Computed values

formula & space group & method & result \\
\hline
La$_3$YMg$_4$ & P4/mmm & r2SCAN & electrons per atom (filled shells, La 5d) 2.8; band centre from the Fermi level (filled shells, La 5d) -1.10 eV; electrons per atom (filled shells, La 4f) 0.1; band centre from the Fermi level (filled shells, La 4f) -0.64 eV; electrons per atom (filled shells, Y 4d) 2.4; band centre from the Fermi level (filled shells, Y 4d) -1.05 eV \\
CuBa$_{2}$TeO$_{6}$ & I4/mmm & r2SCAN & nearest neighbours (Te–O) 1.91 Å; nearest neighbours (Cu–O) 1.99 Å; nearest neighbours (Ba–O) 2.81 Å \\